First-principles data

monoclinic ScBr2I (C2/m), under biaxial strain of -2.4% in the (001) plane
functional: rev-vdW-DF2
calculated bandgap energy: 2.2 eV